r²SCAN predicts that a single N-for-O substitution in an amorphous oxide with cation composition In:Ga:Zn = 1:1:2 (charge -1, as a nitride ion, with N bonded to Zn at 1.96 Å, Zn at 2.00 Å, In at 2.04 Å, In at 2.10 Å) (remark: a learned potential made the glass) has a highest defect-mode frequency in the harmonic, fixed-host approximation of 690 cm⁻¹ and a Bader partial charge on that nitrogen of -1.52 e.

scalar-relativistic MP2 predicts that an isolated pair of neutral Ni and Rh atoms (lowest electronic state found, relative to the separate atoms) (remark: not checked against measurements; less sure, as one determinant describes the pair poorly) has a V(r = 1.8 Å) of -1.430 eV.

r2SCAN+rVV10 predicts that the reaction Ru(dmbd)(CO)3 → C9H9O3Ru* + H* (by C-H scission; Ru(dmbd)(CO)3 = tricarbonyl(2,3-dimethylbutadiene)ruthenium) at a full inhibitor layer of acetylacetone (enol) (bound by Hacac → C5H7O2* + ½ H2; 2.5 per nm²) on bare Ru(0001) (1.57 nm² cell) (remark: not checked against measurements; an unconfirmed saddle; its electronic state is in doubt) has an E_TS relative to the separated reactants of 1.01 eV, a barrier height measured from the adsorbed state of 1.80 eV and a ΔE_TS, inhibited minus uninhibited surface, each at its best site of 4.87 eV.

RPBE on rescaled r2SCAN geometries predicts that the Ag_Cu–Cl_Cu defect pair in copper (Cu) in Fm-3m, No. 225 (cell with 108 lattice sites, actual separation 3.50 Å, nominal site separation 3.57 Å, 4 mutual host neighbours) (remark: the same calculation in r2SCAN missed its lab check on indium's pairs in Cu and Ag) has an E_bind (> 0 attractive, < 0 repulsive) of 0.042 eV.

r²SCAN predicts that interstitial Na in alpha-TeO2 in P41212 has a Bader charge on Na for defect charge state q = +1 of 0.85 e.

r2SCAN with half a core hole predicts that an O atom (neighbours Zn at 1.90 Å (which has 4 O), Zn at 2.03 Å (5 O), In at 2.19 Å (5 O), In at 2.29 Å (5 O)) in amorphous In-Ga-Zn-O (In:Ga:Zn = 3:1:2) (pristine, quenched model 1, 1 eV broadening, energies calibrated against the measured ZnO peak) (remark: not checked against measurements; a learned potential made the glass) has an O K-edge absorption intensity at the top of peak 1 of 3 (as a cross section) of 1.14 Mb, a maximum cross-section σ_max of O K-edge absorption peak 2 of 3 of 0.73 Mb and an O K-edge absorption cross section at the 3rd of 3 peaks of 0.46 Mb.

PBEsol predicts that polar orthorhombic (Pca21) Hf0.5Zr0.5O2 with Ca on 3.12% of the cation sites and compensating vacancies on 1.56% of the O sites (σ = 0, single SQS configuration, Zr16Hf15CaO63) (remark: not checked against measurements) has a mean electronic dielectric constant of 5.26.

ωB97M(2)//PBE0-D3(BJ) gives the gas-phase reaction ZnCpCl → ZnCp + Cl a bond dissociation enthalpy, ΔH_298 of 423.2 kJ/mol.

LAK on r2SCAN geometries gives an In atom (bonded to 5 O; 2.70 Å from the defect) at interstitial H (charge -1; as a hydroxyl; nearest metals Ga at 2.4 Å, In at 2.6 Å, In at 2.7 Å, Ga at 2.7 Å and Ga at 2.9 Å) in amorphous InGaZnO4 with a low mass density of 5.53 g cm⁻³ (remark: such values missed their lab check, which had only other elements; a learned potential made the glass; metals trap two of the electrons, and in HSE06 such forms are almost never as stable as charge +1) a quadrupole coupling constant C_Q of ¹¹⁵In of 193 MHz.

r²SCAN gives Fe at an interstitial site (Fe_i) in diamond (carbon) (at the lowest point of the migration energy curve) (remark: a rival form or path lies close; this method missed its lab check) a defect relaxation volume for q = 0 of 15.6 Å^3.

r²SCAN predicts that H at an interstitial site neighboring Ga at the Si position (H_i–Ga_Si) in alpha-quartz silica (N↑ − N↓ equivalent to 1 μB at q = -1 and 0 μB at q = -2, higher-lying local minimum at q = -2) (remark: it has rearranged away from the named sites; one charge is never the lowest (negative U); the pair isn't bound at some charges) has a mass-weighted displacement ΔQ between charge states -1 and -2 of 7.84 amu^½ Å and a largest atomic displacement between the -1 and -2 charge states of 0.57 Å.

PBEsol on r2SCAN geometries gives Pt on Ta's site in TaSi2 in P6222 (rich limits set by the pure elements or spontaneous vacancies, ignoring other compounds) (remark: not checked against measurements) a solution energy of Pt under Ta-rich conditions, relative to bulk Pt of 1.81 eV and a solution energy of Pt under Si-rich conditions, relative to bulk Pt of 0.06 eV.